Cu2AlSe3 in Cc | r²SCAN | bulk modulus B 72 GPa
V6AlSn in Pm-3 | r²SCAN | bulk modulus B 121 GPa
TlAl7Si16O40(O2)4 in P1 | r²SCAN+rVV10 | bulk modulus B 62 GPa
CuCdAlS3 in C2221 | r²SCAN | bulk modulus B 76 GPa
La10Bi8O27 in P1 | r²SCAN | bulk modulus B 62 GPa
Na2ZnSnO4 in P2/m | r²SCAN+rVV10 | bulk modulus B 115 GPa
Pt2Ga3 in P-3m1 | GGA-PBEsol | bulk modulus B 152 GPa
Mn9Co8CuAl18 in C2/m | r²SCAN | bulk modulus B 105 GPa
Zr2Fe2Co15 in R-3m | r²SCAN | bulk modulus B 186 GPa
MgRhO3 in P21/m | r²SCAN | bulk modulus B 187 GPa
Cd2Ge2AsP3 in C2 | r²SCAN+rVV10 | bulk modulus B 73 GPa
Cd11Zn4ZrTe16 in I-42m | r²SCAN+rVV10 | bulk modulus B 44 GPa